First-principles data

According to DFT-r2SCAN, CuTe2(1 0 0) surface (space group Pa-3) has an OOH adsorption energy (r2SCAN) of 4.38 eV.
At the DFT-r2SCAN level, AcAgBi2 (space group P4/nmm) shows an OOH adsorption energy (r2SCAN) of 2.28 eV.